Computed values

[DFT (PBE)] LaPb2Sn (P4/mmm) (remark: doubtful): ⟨vF⟩ = 5.104 10⁵ m/s
[DFT (r2SCAN)] La3Sc (Imm2), -2.4% uniaxial strain along [010]: ⟨vF⟩ = 2.060 10⁵ m/s, strain energy = 2.856 meV per atom, uniaxial normal stress (compression negative) = -1.042 GPa
[DFT (PBE)] CoIn2Mn (Fm-3m), under 3 GPa pressure: ⟨vF⟩ = 4.850 10⁵ m/s, maximum local spin moment = 3.453 μB
[PW91] AuIn3 (C2/m), (001) in-plane biaxial strain of -2.25% (remark: doubtful): ⟨vF⟩ = 9.779 10⁵ m/s, strain energy = 3.289 meV per atom
[DFT (PBE)] MgIn (P-6m2) (remark: doubtful): ⟨vF⟩ = 11.43 10⁵ m/s
[PBE+D3(BJ)] InTe (P63/mmc) (remark: doubtful): ⟨vF⟩ = 7.126 10⁵ m/s
[DFT (PBEsol)] AlCuTa2 (Pmmm) (remark: doubtful): ⟨vF⟩ = 3.734 10⁵ m/s
[DFT (PBEsol)] Ru2CoNi (P-6m2): ⟨vF⟩ = 3.398 10⁵ m/s, maximum local spin moment = 0.923 μB, free-carrier plasma energy averaged over all directions = 6.308 eV, ħω_p,ab = 7.035 eV, c-axis Drude plasma frequency = 4.516 eV, ρ0λ averaged over transport directions = 6.030 10⁻¹⁶ Ω m²
[WC] CuO2Sn (P4mm): ⟨vF⟩ = 4.007 10⁵ m/s
[LDA (VWN)] CdCoO2 (R-3m), +3.6% biaxial strain in the (0001) plane: ⟨vF⟩ = 0.559 10⁵ m/s, spin polarization near EF = -98.30 %, maximum local spin moment = 2.533 μB
[DFT (PBE)] AuAg2Sb (P3m1) (remark: doubtful): ⟨vF⟩ = 9.600 10⁵ m/s, ρ0λ averaged over transport directions = 9.901 10⁻¹⁶ Ω m², ρλ product along [001] = 12.56 10⁻¹⁶ Ω m²
[PBE+SOC] Bi3Hg (Pm-3m) (remark: doubtful): ⟨vF⟩ = 4.120 10⁵ m/s
[revTPSS] B2 W0.5Mo0.5 (remark: doubtful): ⟨vF⟩ = 5.867 10⁵ m/s
[MS2] AlAuO2 (P3m1): ⟨vF⟩ = 1.483 10⁵ m/s
[DFT (PBE)] CsCl-type OsSi: ⟨vF⟩ = 8.692 10⁵ m/s
[DFT (PBE)] delta-NNb, under 7.5 GPa pressure: ⟨vF⟩ = 8.841 10⁵ m/s
[DFT (r2SCAN)] AuGaTe2 (R3m) (remark: doubtful): ⟨vF⟩ = 4.166 10⁵ m/s
[PW91] Co2OS (P-6m2), at 2.5 GPa: ⟨vF⟩ = 1.945 10⁵ m/s
[SCAN] CaCuOS (Pmmm): ⟨vF⟩ = 7.026 10⁵ m/s
[AM05] NaHg3 (Pm-3m), on the lattice of NaPb3 (remark: doubtful): ⟨vF⟩ = 9.318 10⁵ m/s
[PBEsol+D3(BJ)] AlCu (P4/mmm) (remark: doubtful): ⟨vF⟩ = 8.524 10⁵ m/s
[WC] L12 Ag3Au (Pm-3m) (remark: doubtful): ⟨vF⟩ = 11.12 10⁵ m/s
[DFT (PBEsol)] rock-salt AgF (Fm-3m): ⟨vF⟩ = 2.160 10⁵ m/s
[optB88-vdW] ordered Hf0.5Zr0.5N (P-6m2) (remark: doubtful): ⟨vF⟩ = 4.702 10⁵ m/s
[DFT (PBE)] CsCl-type AgLi (Pm-3m) (remark: doubtful): ⟨vF⟩ = 8.932 10⁵ m/s
[RPBE] ordered Hf0.5Ti0.5Si (Cmmm) (remark: doubtful): ⟨vF⟩ = 4.042 10⁵ m/s
[DFT (PBEsol)] BiInS2 (P-6m2), under 1.5 GPa pressure: ⟨vF⟩ = 3.963 10⁵ m/s
[DFT (PBE)] Se2Zr (Fm-3m): ⟨vF⟩ = 3.296 10⁵ m/s
[LAK] NiAg3 (P4/mmm), -1.5% uniaxial strain along [110]: ⟨vF⟩ = 6.065 10⁵ m/s
[DFT (LDA)] B2 RhTi (remark: doubtful): ⟨vF⟩ = 3.279 10⁵ m/s
[DFT (PBEsol)] FeMnTiV (P4mm), under 2.5 GPa pressure: ⟨vF⟩ = 3.545 10⁵ m/s
[PBE+D3] BiSbTl2 (P4/mmm) (remark: doubtful): ⟨vF⟩ = 6.521 10⁵ m/s